## Ca3MgO4 in Cmmm, No. 65, interstitial bromine atom
r²SCAN, against HSE06's band edges results
donor ionization energy ΔED from the conduction band edge: 2.58 eV
acceptor ionisation energy (EA − EV): 3.04 eV
min(ET − EV, EC − ET) for the deepest defect level: 2.58 eV

## marcasite iron ditelluride, substitutional iridium on the iron site
a hydrogen-like model (on r²SCAN's band mass) results
remark: a hydrogen-like estimate
donor ionization energy ΔED from the conduction band edge: 0.01 eV
min(ET − EV, EC − ET) for the deepest defect level: 0.01 eV

## Cu2HgSiTeS3 in Cm, No. 8, interstitial zinc atom
r²SCAN, against HSE06's band edges results
donor ionization energy ΔED from the conduction band edge: 0.24 eV
min(ET − EV, EC − ET) for the deepest defect level: 0.24 eV

## Zn2TaN3 in Cmc2_1, No. 36, interstitial nickel atom
r²SCAN, against HSE06's band edges results
donor ionization energy ΔED from the conduction band edge: 1.69 eV
min(ET − EV, EC − ET) for the deepest defect level: 1.69 eV

## AlSiCN in P3m1, No. 156, interstitial phosphorus atom
r²SCAN, against HSE06's band edges results
donor ionization energy ΔED from the conduction band edge: 2.64 eV
acceptor ionisation energy (EA − EV): 2.59 eV
min(ET − EV, EC − ET) for the deepest defect level: 1.83 eV

## ZnCN2 in I-42d, interstitial Li
r²SCAN, against HSE06's band edges results
donor ionization energy ΔED from the conduction band edge: 1.18 eV
min(ET − EV, EC − ET) for the deepest defect level: 1.18 eV

## Mg6NiO8 in Fm-3m, No. 225, substitutional gallium on the magnesium site
r²SCAN, against HSE06's band edges results
donor ionization energy ΔED from the conduction band edge: 1.03 eV
min(ET − EV, EC − ET) for the deepest defect level: 1.03 eV
defect emission peak energy: 1.31 eV
classical capture barrier: 0.51 eV

## magnesium telluride in F-43m, No. 216, substitutional antimony on the tellurium site
r²SCAN+rVV10, against HSE06's band edges results
donor ionization energy ΔED from the conduction band edge: 2.84 eV
acceptor ionisation energy (EA − EV): 1.22 eV
min(ET − EV, EC − ET) for the deepest defect level: 1.22 eV

## BaSiO3 in P212121, Cu on Si's site
r²SCAN, against HSE06's band edges results
donor ionization energy ΔED from the conduction band edge: 4.66 eV
acceptor ionisation energy (EA − EV): 2.04 eV
min(ET − EV, EC − ET) for the deepest defect level: 3.17 eV

## vysotskite (palladium sulfide), interstitial magnesium atom
a hydrogen-like model (on r²SCAN's band mass) results
remark: a hydrogen-like estimate
donor ionization energy ΔED from the conduction band edge: 0.02 eV
min(ET − EV, EC − ET) for the deepest defect level: 0.07 eV

## strontium orthostannate in Cmce, No. 64, interstitial silver atom
r²SCAN, against HSE06's band edges results
donor ionization energy ΔED from the conduction band edge: 0.36 eV
acceptor ionisation energy (EA − EV): 4.25 eV
min(ET − EV, EC − ET) for the deepest defect level: 1.10 eV

## ZnGaAlO4 in Imma, V on Ga's site
r²SCAN, against HSE06's band edges results
donor ionization energy ΔED from the conduction band edge: 2.27 eV
acceptor ionisation energy (EA − EV): 4.64 eV
min(ET − EV, EC − ET) for the deepest defect level: 2.27 eV